Ti3Ir3GeSi2 (P-62m), on the lattice of Ti3Co3GeSi2 by LDA → average distance from each atom to its closest neighbor 2.357 Å, average Ir-site bond length (12 nearest neighbors) 2.612 Å
Si3C5 (P-43m), -2.25% biaxial strain in the (001) plane, other dimensions held by PBE → average distance from each atom to its closest neighbor 1.717 Å, min. C–1NN distance 1.638 Å, longest C bond length in the first coordination shell 1.852 Å